Calculated properties

r2SCAN on r2SCAN+rVV10 geometries predicts that a C atom (in a molecule with no bond to the surface; bonded to O and 3 C; one of 4 alike) of intact adsorbed Hf(OtBu)4 on hydroxylated α-Al2O3(0001), with 15.3 bridging OH per nm² (coverage 0.73 per nm²) has a Bader charge of C (ground state) of 0.59 e, a Bader charge of C (with the core hole, counting its charge) of -0.51 e, an adsorbate's gain of Bader electrons with the core hole (which overstates the charge transfer) of 0.06 and a range of the initial-state C 1s shifts over the like atoms (highest less lowest) of 0.13 eV.

r2SCAN on r2SCAN+rVV10 geometries gives a C atom (bonded to H and 2 O) of intact adsorbed HCOOH on aminated monoclinic HfO2(001), with 3.8 bridging NH2 and 3.8 bridging OH per nm² (coverage 0.95 per nm²) (remark: the surface is metastable, as it has a lower form; at best metastable, as a reacted form is lower) a Bader charge of C (ground state) of 1.64 e.

DFT (r2SCAN) predicts that a nearest-neighbor F$_\text{i}$–Ga$_\text{Si}$ pair in 4H-silicon carbide (4H host, defect of charge 0 at the Si site having 4 C atoms between 1.89 and 1.90 Å away) has a Bader charge of C (mean over 2 atoms 2.1 Å from the defect's centre) of -2.53 e, a Bader charge of C (one atom 2.2 Å from the defect's centre) of -1.54 e, a Bader charge of C (one atom 2.4 Å from the defect's centre) of -2.53 e, a Bader charge of Si (mean over 2 atoms 2.8 Å from the defect's centre) of 2.77 e, a Bader charge of Si (mean over 2 atoms 3.1 Å from the defect's centre) of 2.79 e and a Bader charge of Si (one atom 3.2 Å from the defect's centre) of 2.78 e.

r2SCAN on r2SCAN+rVV10 geometries predicts that a C atom (in a molecule with no bond to the surface; bonded to 2 H and 2 C; one of 2 alike) of intact adsorbed BuOH on (101)-oriented α-cristobalite SiO$_{2}$ with surface concentrations of 2.4 × 10¹⁴ OSi(CH3)3/cm² and 2.4 × 10¹⁴ OH/cm² (coverage 0.61 × 10¹⁴ cm⁻²) (remark: one of several forms of this termination) has a Bader charge of C (ground state) of 0.05 e, a Bader charge of C (with the core hole, counting its charge) of -1.08 e, an adsorbate's gain of Bader electrons with the core hole (which overstates the charge transfer) of 0.07 and a range of the initial-state C 1s shifts over the like atoms (highest less lowest) of 0.21 eV.

r2SCAN on r2SCAN+rVV10 geometries gives a C atom (in a molecule with no bond to the surface; bonded to 3 H and C; one of 4 alike) of intact adsorbed Si(OEt)4 on β-Si3N4(0001) with 6.0 NH2 and 6.0 NH per nm² (coverage 0.67 per nm²) a Bader charge of C (ground state) of 0.02 e, a Bader charge of C (with the core hole, counting its charge) of -1.12 e, an adsorbate's gain of Bader electrons with the core hole (which overstates the charge transfer) of 0.04 and a range of the initial-state C 1s shifts over the like atoms (highest less lowest) of 0.39 eV.

r2SCAN on r2SCAN+rVV10 geometries gives a C atom (in C7H11NZr; bonded to H, 2 C and Zr; one of 5 alike) of the adsorbed product of the step O-H* + O-Zr(C5H5)(NMe2)2* → (O)2Zr(C5H5)(NMe2)* + HNMe2 (earlier: ZrCp(NMe2)3 binds at O-H and loses NMe2 as HNMe2) on (0001)-oriented hexagonal La$_{2}$O$_{3}$ with a hydroxylated surface carrying 10.0 OH sites per nm² (coverage 0.83 × 10¹⁴ cm⁻²) (remark: one of several forms of this termination; the surface is metastable, as it has a lower form; the product may have lower forms) a Bader charge of C (ground state) of -0.12 e and a range of the initial-state C 1s shifts over the like atoms (highest less lowest) of 0.13 eV.

r2SCAN on r2SCAN+rVV10 geometries predicts that a C atom (bonded to 3 H and C; 6.6 Å above the adsorbate-free surface's top heavy atom) of intact adsorbed Si(OEt)4 on bare Cu(111) surface (coverage 0.67 × 10¹⁴ cm⁻²) (remark: a charge-transfer final state, so the main line may lie higher) has a Bader charge of C (with the core hole, counting its charge) of -1.17 e and an adsorbate's gain of Bader electrons with the core hole (which overstates the charge transfer) of 0.63.

r2SCAN on r2SCAN+rVV10 geometries gives a C atom (bonded to O and 2 C) of intact adsorbed hexafluoroacetylacetone (enol) on AlN(10$\bar{1}$0) (clean surface) (coverage 1.08 × 10¹⁴ cm⁻²) (remark: at best metastable, as a reacted form is lower; less sure, as electrons probably drifted into a level that the hole pulls down) a Bader charge of C (with the core hole, counting its charge) of -0.52 e and an adsorbate's gain of Bader electrons with the core hole (which overstates the charge transfer) of 0.28.

r2SCAN on r2SCAN+rVV10 geometries gives a C atom (bonded to 3 F and C; one of 2 alike) of intact adsorbed hexafluoroacetylacetone (enol) on In$_{0.5}$Ga$_{0.5}$As(110) (clean surface) (coverage 0.69 × 10¹⁴ cm⁻²) (remark: the alloy is an ordered stand-in; less sure, as electrons probably drifted into a level that the hole pulls down) a Bader charge of C (with the core hole, counting its charge) of 0.84 e and an adsorbate's gain of Bader electrons with the core hole (which overstates the charge transfer) of 0.26.

r2SCAN on r2SCAN+rVV10 geometries predicts that a C atom (bonded to 3 H and C; one of 2 alike) of intact adsorbed iPrOH on bare Pd(111) surface (coverage 0.95 × 10¹⁴ cm⁻²) has a Bader charge of C (ground state) of 0.00 e, a Bader charge of C (with the core hole, counting its charge) of -1.11 e, an adsorbate's gain of Bader electrons with the core hole (which overstates the charge transfer) of 0.31 and a range of the initial-state C 1s shifts over the like atoms (highest less lowest) of 0.10 eV.

r2SCAN on r2SCAN+rVV10 geometries predicts that a C atom (bonded to H, 2 C and Hf; one of 10 alike) of intact adsorbed HfCp2Cl2 on p(2×1)-O/Mo(110) (0.5 ML, threefold hollow) (coverage 0.89 × 10¹⁴ cm⁻²) has a Bader charge of C (ground state) of -0.18 e and a range of the initial-state C 1s shifts over the like atoms (highest less lowest) of 0.32 eV.

r2SCAN on r2SCAN+rVV10 geometries predicts that a C atom (in C4H10NSi; bonded to 2 H and Si, and to 3 Ti of the surface) of reacted SiMe2(NMe2)2 (split into C4H10NSi (on Ti), 2 × H (on Ti) and C2H6N (on Ti)) on bare Ti(0001) (coverage 0.84 per nm²) (remark: other products may be lower) has a Bader charge of C (ground state) of -1.36 e, a Bader charge of C (with the core hole, counting its charge) of -1.66 e and an adsorbate's gain of Bader electrons with the core hole (which overstates the charge transfer) of 0.66.

r2SCAN on r2SCAN+rVV10 geometries predicts that a C atom (in C2H6In; bonded to 3 H and In; one of 2 alike) of the adsorbed product of the step Ge-H* + InMe3 → Ge-InMe2* + CH4 on Ge(100)-(2×1), with one H on each dimer atom (coverage 0.78 per nm²) (remark: the product may have lower forms) has a Bader charge of C (ground state) of -0.36 e, a Bader charge of C (with the core hole, counting its charge) of -1.20 e and an adsorbate's gain of Bader electrons with the core hole (which overstates the charge transfer) of 0.32.

r2SCAN on r2SCAN+rVV10 geometries gives a C atom (bonded to 3 H and Al; one of 2 alike) of intact adsorbed AlHMe2 on Cl–Si(100)(2×1) with one Si–Cl bond per dimer atom (coverage 0.85 × 10¹⁴ cm⁻²) (remark: at best metastable, as a reacted form is lower) a Bader charge of C (ground state) of -0.75 e, a Bader charge of C (with the core hole, counting its charge) of -1.34 e and an adsorbate's gain of Bader electrons with the core hole (which overstates the charge transfer) of 0.10.

DFT (r2SCAN) gives vacancy-trapped carbon in W (tungsten) (Pm$\bar{3}$n, no. 223) (energetically most favorable W site, C adjacent to 6 W) a Bader charge of C of -1.35 e and a Bader volume of C of 11.2 Å³.

r2SCAN on r2SCAN+rVV10 geometries gives a C atom (in C12H31MoN4, which has no bond to the surface; bonded to 3 H and C; one of 6 alike) of reacted Mo(NtBu)2(NMe2)2 (turned into C12H31MoN4 (with H from the slab, with no bond to the surface)) on Ru(0001)-(1×1)-H with H in all fcc hollows (coverage 0.63 × 10¹⁴ cm⁻²) (remark: other products may be lower; the hole is probably overscreened in this small cell; a charge-transfer final state, so the main line may lie higher) a Bader charge of C (with the core hole, counting its charge) of -1.11 e and an adsorbate's gain of Bader electrons with the core hole (which overstates the charge transfer) of 0.60.

DFT (r2SCAN) predicts that Mo$_{2}$C (dimolybdenum carbide) (Pbcn, no. 60) (ζ-Fe$_{2}$N type, a < c < b) has a Bader charge of C (on the site beside 6 Mo) of -1.56 e and a Bader charge of Mo (on the site beside 3 C) of 0.78 e.

r2SCAN on r2SCAN+rVV10 geometries gives a C atom (bonded to H, N and 2 C; one of 2 alike) of intact adsorbed SiH3(NiPr2) on bare C54-TiSi2(001) (coverage 0.64 per nm²) (remark: the thin slab distorts; the surface is metastable, as it has a lower form; a bond of the surface opens) a Bader charge of C (ground state) of 0.43 e and a range of the initial-state C 1s shifts over the like atoms (highest less lowest) of 0.22 eV.

DFT (r2SCAN) gives interstitial C paired with interstitial F in CuAl$_{2}$ (copper dialuminide) (I4/mcm, no. 140) (θ-phase supercell with 96 lattice sites, C–F distance 3.85 Å, 1 shared host neighbour, 5 Al around C and 2 around F) (remark: leaves out electrons at density maxima between the atoms) a Bader charge of C of -2.91 e and a Bader charge of F of -1.02 e.